Calculated properties

compound & space group & theory & lowest optical phonon at the zone centre (negative if imaginary) [cm⁻¹] \\
\hline
monoclinic AgCu$_{2}$Al & Pm & EAM (force field) & 54.36 \\
Cl & Cmce & vdW-DF-cx & 12.33 \\